Co at the coincidence interface of Mo(001) with TiN(001), one solute atom per 0.79 nm², matched at 8:9 surface cells, rotated by 45°, TiN strained by -0.7% and -0.7%
functional: r²SCAN
remark: not checked against measurements; an idealized interface, with no sites tried inside the TiN
ΔE_seg^s, bulk Mo substitutional site → TiN fracture surface (negative if segregation is favored): 1.86 eV

Cl transfer from ScCp2Cl* to Al(C2H5)2* to form ScCp2* and Al(C2H5)2Cl* on Al/Sc-terminated Al3Sc(111)
functional: optB88-vdW//rev-vdW-DF2
remark: this method puts whole depositions too far uphill
surface reaction energy ΔE, each adsorbate in its own cell: 0.13 eV

Te + La system (two neutral atoms in free space), energetically most favorable electronic state identified
functional: scalar-relativistic r2SCAN
highest occupied molecular orbital (HOMO) energy at r = 1.4 Å: -2.96 eV
highest occupied molecular orbital (HOMO) energy at r = 1.5 Å: -3.06 eV
highest occupied molecular orbital (HOMO) energy at r = 1.6 Å: -2.84 eV
highest occupied molecular orbital (HOMO) energy at r = 1.8 Å: -3.17 eV
highest occupied molecular orbital (HOMO) energy at r = 2 Å: -3.35 eV
highest occupied molecular orbital (HOMO) energy at r = 2.2 Å: -3.43 eV

P42/nmc-phase HfO2 with 4.69% O-site vacancies left uncompensated, fully relaxed Hf32O61 supercell
functional: HSE06
remark: not checked against measurements
calculated band gap (counting any defect levels): 2.06 eV